Calculated properties

(101) surface of α-cristobalite SiO2 with a single-silanol density of 4.9 nm⁻², adsorbed product of the step O-Fe(C5H5)* + O3 → O-Fe(C5H5O3)* (earlier: FeCp2 binds at O-H and loses Cp as CpH), areal coverage of 0.61 per square nanometer
functional: r2SCAN on r2SCAN+rVV10 geometries
remark: the product may have lower forms
adsorbate-induced vacuum level shift relative to the adsorbate-free surface: -0.08 eV

fluorinated monoclinic HfO2(-111) with a surface F density of 18.3 × 10¹⁴ cm⁻², intact adsorbed PH3, areal coverage of 0.76 per square nanometer
functional: r2SCAN on r2SCAN+rVV10 geometries
remark: the surface is metastable, as it has a lower form; a bond of the surface opens
adsorbate-induced vacuum level shift relative to the adsorbate-free surface: -0.50 eV